First-principles data

- HgZn2Se3 (Cc), Au on the Hg site, 1 in 6: DFT (PBEsol) substitution energy 1.17 eV
- NiSi (Pmmn), (010) facet, 9.8 Å film: DFT (PBEsol) DOS within ~0.2 eV of EF 0.357 states/eV per atom
- UPtSn (P-62m), (10-10) facet, 12.6 Å film: BLYP+SOC magnetization M 0.76 Bohr magnetons per atom
- Mo3VS3Te5 (P1), neutral S self-interstitial, 24-atom cell, from the pure elements: HSE06 hybrid DFT (remark: doubtful: it includes the strain energy of another functional's geometry) energy of formation 0.97 eV
- GaBPSb (P3m1), neutral Sb on the B site, 36-atom cell, from the pure elements: PBEsol+D3 (remark: doubtful: it includes the strain energy of another functional's geometry) energy of formation 2.58 eV
- MgAgCu2 (I4/mmm): PET-MAD-S 1.6 (machine-learned potential) ΔHf -0.03 eV atom⁻¹
- Sn4GeS4Se6 (P1), Ga on the Sn site (site 4 of 4), 1 in 8: HSE06+D3(BJ) (remark: doubtful) theoretical largest eigenvalue gap in the neighborhood of the Fermi level 0.821 eV
- CuAl2-type Ta2Ni (I4/mcm): HSE06 hybrid DFT theoretical band gap Eg 0.00 eV [experimental value: band gap = 0 eV (C16, a metal, no gap)]
- Hf3Ta2NbC6 (P3m1): HSE06 hybrid DFT DOS within ~0.4 eV of EF 0.203 states/eV per atom
- Nb4GaC3 (P63/mmc), P substituting for C (site 1 of 2), 16.7% P: HSE06 hybrid DFT DOS within ~0.4 eV of EF 0.309 states/eV per atom
- Lu2SbPO8 (P-42m): r2SCAN+rVV10 volume per atom 11.2 Å³ per atom
- PtV2Te6 (C2/m), isolated sheet, 1 layer: HSE06+D3(BJ) magnetization M 0.37 Bohr magnetons per atom
- ZrNiSi (Pnma), neutral missing Si atom, 24-atom cell, from the pure elements: MS-PBEl (remark: doubtful: it includes the strain energy of another functional's geometry) energy of formation 3.55 eV
- KYIn2Cl6 (R3), Tl on the In site (site 2 of 2), 1 in 6: BEEF-vdW (remark: doubtful: it includes the strain energy of another functional's geometry) substitution energy -0.39 eV
- Sr7Ag3 (P63mc), In on the Ag site, 1 in 12: r2SCAN meta-GGA a-axis lattice constant 11.37 Å, c 7.338 Å, average distance from the dopant site to its 6 nearest neighbors 3.392 Å, lattice volume change on a per-atom basis 0.698 %
- InAsF6 (R-3), (11-20) facet, 15.2 Å film: DFT (PBEsol) electron affinity 4.32 eV